Simulation summary

TiIr2Cu in P4/mmm
functional: AM05
D(E) averaged from about 0.4 eV below to about 0.4 eV above EF: 0.739 states/eV per atom

Sc4AgIn2Ga in R-3m, (10-10) surface, 4.2 Å film
functional: WC
D(E) averaged from about 0.2 eV below to about 0.2 eV above EF: 1.169 states/eV per atom

Pt5Ag3 in Cmmm, Li substituting for Ag (next to 2 Ag and 10 Pt), 16.7% Li
functional: LDA
D(E) averaged from about 0.4 eV below to about 0.4 eV above EF: 0.852 states/eV per atom

tetragonal AgAuPdCa in I-4m2, tetragonal
functional: PBEsol
min. optical phonon freq. at Γ (imag. as negative): 99.92 cm⁻¹

InBiSb2Te6, Br_Te (next to 1 In and 2 Sb) in a sheet, 1-in-12 replacement
functional: MS2
remark: doubtful
work function Φ: 4.46 eV

monoclinic ordered GeS0.25Se0.75 in P2_1, monoclinic, Sb_Ge (site 4 of 4), 1-in-16 replacement
functional: HSE06
remark: doubtful: it includes the strain energy of another functional's geometry
ΔE_sub: 1.03 eV

tetragonal RhTi2 in I4/mmm, tetragonal
functional: SOGGA
D(E) averaged from about 0.4 eV below to about 0.4 eV above EF: 0.618 states/eV per atom

SrLa2SnO6 in P21/c
functional: r²SCAN+D3(BJ)
remark: doubtful
hole effective mass (harmonic mean over directions): 1.874 m0

tetragonal Al2Pt2Ba(100) surface in P4/nmm, tetragonal, 11.1 Å slab
functional: r2SCAN
work function Φ: 3.28 eV

triclinic ScSeS in P-1, triclinic
functional: SevenNet-0 (machine-learned potential)
ΔEf: -1.50 eV per atom

orthorhombic MgTe2(010) surface in Pnnm, orthorhombic, 17.6 Å slab
functional: HSE06
E_surf: 0.29 J m-2

trigonal CrMo2VN4(11-20) surface in P3m1, trigonal, 6.9 Å slab
functional: GAM
D(E) averaged from about 0.2 eV below to about 0.2 eV above EF: 0.704 states/eV per atom

HfTi2Se6 in P-31m, sheet, 2 layers
functional: LDA
remark: doubtful
work function Φ: 5.58 eV

NiSn2 in Fm-3m
functional: LDA
D(E) averaged from about 0.4 eV below to about 0.4 eV above EF: 0.430 states/eV per atom

tetragonal Fe4YbGe2(100) surface in P4_2/mnm, tetragonal, 7.1 Å slab
functional: HSE06
remark: doubtful
work function Φ: 4.47 eV

tetragonal NbHfPb2O6 in I4mm, tetragonal, neutral V_O (site 3 of 3), simulation box of 30 atoms
functional: PBEsol
D(E) averaged from about 0.4 eV below to about 0.4 eV above EF: 0.341 states/eV per atom

orthorhombic Ga2NiCa(110) surface in Cmcm, orthorhombic, 7.4 Å slab
functional: r²SCAN+SOC
remark: doubtful
D(E) averaged from about 0.2 eV below to about 0.2 eV above EF: 0.384 states/eV per atom

InBi in P4/nmm, Re substituting for In, 12.5% Re
functional: optPBE-vdW
D(E) averaged from about 0.4 eV below to about 0.4 eV above EF: 0.649 states/eV per atom

orthorhombic ordered Co2Si0.5Ge0.5 in Pmn2_1, orthorhombic
functional: PBEsol
volume: 10.7 Å³/atom

rhombohedral ordered NiTe0.5Se1.5 in R-3m, rhombohedral, sheet, 2-layer
functional: r²SCAN+D3(BJ)
cleavage energy Ecl: 0.53 J m-2

tetragonal ordered HfPt6Al0.5Ga0.5 in I4/mmm, tetragonal
functional: HISS
theoretical E_gap: 0.00 eV

GaBN2 in P3m1, (11-20) surface, 4.3 Å film
functional: AM05
theoretical lowest direct bandgap: 1.562 eV

tetragonal Cu3Pt(100) surface in I4/mmm, tetragonal, 3.7 Å slab
functional: PBEsol
work function Φ: 5.03 eV

τ-AlMn in P4/mmm, tetragonal, Nb_Al, doped with 6.25% niobium
functional: r2SCAN
D(E) averaged from about 0.4 eV below to about 0.4 eV above EF: 0.528 states/eV per atom
spin polarization around the Fermi energy: -33.71 %
total spin magnetic moment of the cell: 41.13 μ_B
largest atomic spin magnetic moment: 2.810 μ_B

orthorhombic Ti4SiN2 in Cmcm, orthorhombic
functional: LDA
ΔEf: -1.59 eV per atom

orthorhombic ordered In0.25Ga0.25Al0.5P in Pmm2, orthorhombic, neutral In_Ga, 64-atom supercell, referenced to the pure elements
functional: r²SCAN+D3(BJ)-ATM
defect formation enthalpy ΔHf: 0.40 eV

rhombohedral Al5Ag2Ni in R3m, rhombohedral, Zn_Ag (next to 6 Ag and 6 Al), 1-in-8 replacement
functional: PBEsol
D(E) averaged from about 0.4 eV below to about 0.4 eV above EF: 0.431 states/eV per atom

Ti3Nb2Al2 in R-3m, (10-11) surface, 7.6 Å film
functional: PBEsol
D(E) averaged from about 0.2 eV below to about 0.2 eV above EF: 1.348 states/eV per atom

NiAgIn4 in P4/mmm, neutral Ni-on-In antisite, 24-atom cell
functional: r2SCAN
D(E) averaged from about 0.4 eV below to about 0.4 eV above EF: 0.463 states/eV per atom

hexagonal Pt2SrGe(10-10) surface in P6_3/mmc, hexagonal, 11.3 Å slab
functional: PBEsol
work function Φ: 3.95 eV

orthorhombic SnTa2Se4 in Imm2, orthorhombic
functional: TM
D(E) averaged from about 0.2 eV below to about 0.2 eV above EF: 0.373 states/eV per atom

Fe2Pd7 in Fmmm, neutral H interstitial, 27-atom cell, Fe-rich
functional: r2SCAN
defect formation enthalpy ΔHf: 0.21 eV